Computed values

compound	system	theory	remark	result
reaction SiH(CH$_3$)$_3$(g) + Si$_2$H$_6$(g) → CH$_3$SiH(CH$_3$)SiH$_3$(g) + SiH$_3$CH$_3$(g)	-	r2SCAN-D4//ωB97X-D3(BJ)	not checked against measurements	enthalpy of reaction at 298 K 7.2 kJ mol⁻¹
the gas-phase reaction Ti(vinyl)4 → TiH(vinyl)3 + C2H2	-	r2SCAN-D4//PBE0-D3(BJ)	not checked against measurements	reaction enthalpy at 298 K 174.7 kJ mol⁻¹
the gas-phase reaction CH2CCCCH2 → CH2CCCCH + H	-	PBE0-D3(BJ)	-	reaction enthalpy at 298 K 335.0 kJ mol⁻¹; ΔS at 298 K and 1 bar 125 J/(mol K)
gas-phase reaction GaMe2(OEt) → GaHMe2 + MeCHO	-	ωB97M(2)//PBE0-D3(BJ)	not checked against measurements	reaction enthalpy at 298 K 133.7 kJ mol⁻¹
gas-phase formation of SiBr$_3$Cl and Al(CH$_3$)$_2$Br from SiBr$_4$ and Al(CH$_3$)$_2$Cl via ligand exchange	-	PW6B95-D3(BJ)//ωB97X-D3(BJ)	not checked against measurements	enthalpy of reaction at 298 K -3.9 kJ mol⁻¹
the gas-phase reaction CH3C(CH2)NH2 → CH3C(CH2)NH + H	-	ωB97M(2)//PBE0-D3(BJ)	-	reaction enthalpy at 298 K 375.7 kJ mol⁻¹
the gas-phase reaction Al(CH3CH(CH3)O)(N(CH3)2)2 → Al(N(CH3)2)2(CH3CHO) + CH3	-	ωB97M-V//PBE0-D3(BJ) in PySCF	not checked against measurements	reaction enthalpy at 298 K 357.3 kJ mol⁻¹
gas-phase ligand exchange SiH3N(CH3)2 + AlH(CH3)2 → SiH4 + Al(N(CH3)2)(CH3)2	-	PBE0-D3(BJ)//ωB97X-D3(BJ)	not checked against measurements	enthalpy of reaction at 298 K -51.9 kJ mol⁻¹
the gas-phase oxidative addition IrCl(CO)2 + SiH4 → IrH(SiH3)Cl(CO)2	-	PW6B95-D3(BJ)//ωB97X-D3(BJ)	the same calculation in ωB97M-V missed its lab check on transition metals' reaction enthalpies	enthalpy of reaction at 298 K -103.4 kJ mol⁻¹
gas-phase reaction P(NEt2)3 → P(NHEt)(NEt2)2 + C2H4	-	ωB97M-V//PBE0-D3(BJ)	not checked against measurements	reaction enthalpy at 298 K 75.8 kJ mol⁻¹; Gibbs free energy change of the reaction at 298 K and 1 bar 22 kJ mol⁻¹; Gibbs free energy change of the reaction at 500 K and 1 bar -15 kJ mol⁻¹; Gibbs free energy change of the reaction at 700 K and 1 bar -52 kJ mol⁻¹
the gas-phase oxidative addition Rh(MeCp) + SiH2Cl2 → Rh(SiH2Cl)(MeCp)Cl	-	r2SCAN-D4//ωB97X-D3(BJ)	the same calculation in ωB97M-V missed its lab check on transition metals' reaction enthalpies	enthalpy of reaction at 298 K -217.8 kJ mol⁻¹
gas-phase reaction Si(nBu)(OMe)3 → SiH(OMe)3 + C4H8	C4H8: 1-butene	ωB97M-V//PBE0-D3(BJ)	not checked against measurements	reaction enthalpy at 298 K 129.9 kJ mol⁻¹; Gibbs free energy change of the reaction at 298 K and 1 bar 76 kJ mol⁻¹; Gibbs free energy change of the reaction at 500 K and 1 bar 37 kJ mol⁻¹; Gibbs free energy change of the reaction at 700 K and 1 bar -1 kJ mol⁻¹
gas-phase reaction CH3NHCHCH2 → CH3NCHCH2 + H	-	ωB97M-V//PBE0-D3(BJ)	not checked against measurements	reaction enthalpy at 298 K 360.0 kJ mol⁻¹
SiHCl$_2$ + HCl abstraction channel of the gas-phase H + SiHCl$_3$ reaction	-	PW6B95-D3(BJ)//ωB97X-D3(BJ)	-	enthalpy of reaction at 298 K 27.9 kJ mol⁻¹
gas-phase abstraction from MoO$_2$Cl$_2$ by CH$_3$ to form MoO$_2$Cl and CH$_3$Cl	-	PBE0-D3(BJ)//ωB97X-D3(BJ)	the same calculation in ωB97M-V missed its lab check on transition metals' reaction enthalpies	enthalpy of reaction at 298 K 61.0 kJ mol⁻¹
gas-phase reaction Al(C2H5)2(CH3O) → AlH(C2H5)(CH3O) + C2H4	-	ωB97M-V//PBE0-D3(BJ)	this method missed its lab check	reaction enthalpy at 298 K 120.1 kJ mol⁻¹